{"formula": "bixbyite In2O3", "sg": "Ia-3", "case": "Be on In's site, C2-symmetric In site, charge +3, Be relaxed off the site, no free-carrier scattering", "xc": "PBEsol (partly with r2SCAN force constants) + T-matrix and Boltzmann transport", "remark": "the same calculation in r2SCAN missed its lab check on dopants that give free carriers; the defect's scattering is probably a little low", "defect density required to reduce the lattice thermal conductivity by 10% at 300 K [per cm³]": 2.8e+19, "defect density required to reduce the lattice thermal conductivity by 50% at 300 K [per cm³]": 4.9e+20}
{"formula": "ZnInGaO4", "sg": "R3m", "case": "Ta on Zn's site, ordered model, charge +3, no free-carrier scattering, averaged over directions", "xc": "r2SCAN + T-matrix and Boltzmann transport", "remark": "this method missed its lab check on dopants that give free carriers; the defect's scattering is probably a little low; the real, disordered material conducts heat much less well", "defect density required to reduce the lattice thermal conductivity by 50% at 300 K [per cm³]": 3.3e+20}
{"formula": "4H-SiC", "case": "La_{Si} defect, 4H structure, k site of the Si sublattice, charge-neutral defect, 1 unpaired spin, mean over crystal directions", "xc": "HSE06 (partly with r2SCAN force constants) + T-matrix and Boltzmann transport", "remark": "the same calculation in r2SCAN missed its lab check; leaves out scattering by the defect's spin or reorientation; from a small supercell, whose images affect the defect strongly; the force constants are rough", "defect density required to reduce the lattice thermal conductivity by 10% at 300 K [per cm³]": 9e+17, "defect density required to reduce the lattice thermal conductivity by 50% at 300 K [per cm³]": 2.2e+19}